With r2SCAN on HSE06 geometries, we obtain for the W(Hf)-V(Hf) associate in monoclinic hafnium oxide in P21/c, no. 14 (charge -1, spin 1/2, about C1 symmetry, nucleus: O with 4 Hf at 2.12 to 2.25 Å, 2.74 Å from the atom with the most spin) (remark: this charge is never the stable one; in a test radical the isotropic part was over 25% off the all-electron value) an isotropic ¹⁷O hyperfine constant A_iso of -4.46 MHz and an anisotropic ¹⁷O hyperfine coupling constant b (A∥ = a + 2b) of -3.72 MHz.
With HSE06, we obtain for Cr on Al's site in alpha-Al2O3 in R-3c (charge +2, spin 1/2, about C1 symmetry, nucleus: O with 1 Cr at 1.68 Å and 3 Al at 1.99 to 2.23 Å, 1.68 Å from the atom with the most spin) an isotropic ¹⁷O hyperfine constant A_iso of 10.3 MHz, an anisotropic ¹⁷O hyperfine coupling constant b (A∥ = a + 2b) of 8.11 MHz, a ∫(ρ↑ − ρ↓) dV over the atom's Voronoi cell of -0.107 electrons, an atomic s spin population ρs (PAW sphere) of -0.002 electrons and a p-projected spin magnetization within the atom's PAW sphere of -0.102 electrons.